compound  case  functional  remark  result
an extra Ca atom in organosilicate glass (SiCOH) with one methyl group to three Si  charge +1, Fermi level at mid-gap, mean over cells' lowest sites  DFT (r2SCAN)  not checked against measurements; the glass is a bond-switching model  solution energy (against bulk Ca) -0.38 eV; solution energy (against a free Ca atom) -2.48 eV
amorphous oxide with a metal composition of In:Ga:Zn = 1:2:1  O atom (bonded to 3 In and 1 Ga; 3.45 Å from the defect) at interstitial H (charge +1; as a hydroxyl; nearest metals Zn at 2.4 Å, Ga at 2.4 Å, In at 2.4 Å, Ga at 2.8 Å and In at 2.8 Å)  HSE06 on r²SCAN geometries  such values missed their lab check; a learned potential made the glass  quadrupole coupling C_Q of ¹⁷O 1.37 MHz